Formula  Space group  System  Method  Ionization energy [eV]
orthorhombic RbKS3  Cmc2_1  (100) surface plane, 11.0 Å thick film  PBEsol  4.66
rhombohedral InB3P2Sb2  R3m  (11-20) surface plane, 3.7 Å thick film  HSE03  5.32